Computed values

Formula; Space group; Theory; Result
Li2PdH2; I4/mmm; r2SCAN; "theoretical density 4.14 g cm⁻³; formation energy with respect to competing phases -27 meV/atom; atomization energy per atom 2.85 eV atom⁻¹; DOS(EF) 0.07 per eV per atom"
Cs3CaCl5; I4/mcm; r2SCAN; "theoretical density 3.03 g cm⁻³; formation energy with respect to competing phases 92 meV/atom; atomization energy per atom 3.55 eV atom⁻¹"
LuMoRu2; Fm-3m; r2SCAN+rVV10; "theoretical density 12.27 g cm⁻³; formation energy with respect to competing phases 193 meV/atom; atomization energy per atom 6.09 eV atom⁻¹; DOS(EF) 0.86 per eV per atom"
copper(II) dichromate (CuCr2O7); C2/c; r2SCAN+U; theoretical density 3.23 g cm⁻³
calcium magnesium dioxide (CaMgO2); R-3m; r2SCAN; "theoretical density 3.48 g cm⁻³; formation energy with respect to competing phases 93 meV/atom; atomization energy per atom 5.37 eV atom⁻¹"
NdNi2As2; Pnma; PBEsol; "theoretical density 8.13 g cm⁻³; DOS(EF) 0.38 per eV per atom"
ReNiP; P-62m; r2SCAN; "theoretical density 12.96 g cm⁻³; formation energy with respect to competing phases 120 meV/atom; atomization energy per atom 5.49 eV atom⁻¹; DOS(EF) 0.44 per eV per atom"
BaPr3Ni4; P2_1/m; r2SCAN; "theoretical density 6.84 g cm⁻³; formation energy with respect to competing phases 79 meV/atom; DOS(EF) 0.73 per eV per atom"
YbAu2; Imma; r2SCAN+rVV10; "theoretical density 14.77 g cm⁻³; formation energy with respect to competing phases 14 meV/atom; atomization energy per atom 4.09 eV atom⁻¹; DOS(EF) 0.55 per eV per atom"
Li2Er8H8S9; P6_3/mmc; r2SCAN; "theoretical density 6.98 g cm⁻³; formation energy with respect to competing phases 9 meV/atom"
USn2Sb; P4/mmm; r2SCAN; "theoretical density 9.68 g cm⁻³; formation energy with respect to competing phases 94 meV/atom; atomization energy per atom 3.90 eV atom⁻¹; DOS(EF) 0.67 per eV per atom"
TiNbPt8; P-4m2; r2SCAN; "theoretical density 18.40 g cm⁻³; formation energy with respect to competing phases 5 meV/atom; atomization energy per atom 6.34 eV atom⁻¹; DOS(EF) 0.68 per eV per atom"